Computed values

Q: What does DFT (r2SCAN) give for Ti4RhCu (space group Cmmm) (on the lattice of Hf4RhCu)?
A: The mean nearest-neighbour distance is 2.840 Å and the average distance from the Ti site to its 13 nearest neighbors is 3.047 Å.

Task: estimate the hybrid DFT (HSE06) result for Al2PAs (space group R3m) (-2.4% biaxial strain in the (10-10) plane, other dimensions held).
Answer: mean nearest-neighbour distance 2.335 Å, shortest Al–X distance (X in the first shell) 2.323 Å and longest Al–X distance (X = first-shell neighbor) 2.416 Å

Task: estimate the DFT (PBEsol) result for monoclinic Al<sub>5</sub>NiRu<sub>4</sub> (space group C2/m) (in the unit cell of Ru<sub>4</sub>NiSi<sub>5</sub>).
Answer: mean nearest-neighbour distance 2.485 Å and average distance from the Al site to its 14 nearest neighbors 2.674 Å

Task: estimate the DFT (PBEsol) result for orthorhombic CdCs<sub>2</sub>Si (space group Cmcm) (in the unit cell of Cs<sub>2</sub>ZnSi).
Answer: mean nearest-neighbour distance 3.078 Å and average distance from the Cd site to its 2 nearest neighbors 2.508 Å

Q: What does DFT (PBEsol) give for monoclinic Cs<sub>2</sub>HgSe<sub>2</sub> (space group C2/m) (in the unit cell of Cs<sub>2</sub>HgPo<sub>2</sub>)?
A: The mean nearest-neighbour distance is 2.852 Å and the mean radius of the first coordination shell around the selenium site is 2.429 Å.

Q: What does DFT (r2SCAN) give for hexagonal Co<sub>2</sub>Cu<sub>3</sub>Zr<sub>3</sub> (space group P-62m) (ε = -2.25% along [0001], all other strain components zero)?
A: The mean nearest-neighbour distance is 2.565 Å, the shortest Co–X distance (X in the first shell) is 2.563 Å and the longest Co–X distance (X = first-shell neighbor) is 2.666 Å.

Q: What does DFT (r2SCAN) give for cubic Ag<sub>7</sub>Ge (space group Fm-3m) (in the unit cell of Pd<sub>7</sub>Ge)?
A: The mean nearest-neighbour distance is 2.761 Å and the average distance from the Ag site to its 12 nearest neighbors is 2.761 Å.

Task: estimate the DFT (r2SCAN) result for hexagonal BaPd<sub>2</sub>Si (space group P6<sub>3</sub>/mmc) (in the unit cell of BaCu<sub>2</sub>Si).
Answer: mean nearest-neighbour distance 2.680 Å and average distance from the Pd site to its 6 nearest neighbors 2.571 Å

Q: What does DFT (PBEsol) give for cubic GeIr<sub>2</sub>Mn (space group Fm-3m) (in the unit cell of ZnIr<sub>2</sub>Ge)?
A: The mean nearest-neighbour distance is 2.612 Å and the average distance from the Mn site to its 8 nearest neighbors is 2.612 Å.

Task: estimate the hybrid DFT (HSE06) result for rhombohedral Na<sub>2</sub>PRb (space group R3m) (in the unit cell of CsNa<sub>2</sub>P).
Answer: mean nearest-neighbour distance 3.044 Å and average distance from the Rb site to its 11 nearest neighbors 3.941 Å

Task: estimate the DFT (r2SCAN) result for Ta3W2Mo3 (space group Pmmm) (+2% biaxial strain in the (001) plane, other dimensions held).
Answer: mean nearest-neighbour distance 2.806 Å, shortest Mo–X distance (X in the first shell) 2.799 Å and longest Mo–X distance (X = first-shell neighbor) 2.829 Å

Task: estimate the DFT (r2SCAN) result for Ru2PO5 (space group I41/amd) (on the lattice of Fe2PO5).
Answer: mean nearest-neighbour distance 1.723 Å and average distance from the Ru site to its 6 nearest neighbors 2.067 Å